{"compound": "MgGeN2", "space_group": "P-6m2", "method": "MACE-MPA-0 (machine-learned potential)", "minimum optical phonon frequency ω_min at the Γ point (imaginary modes negative) [cm^-1]": 124.2}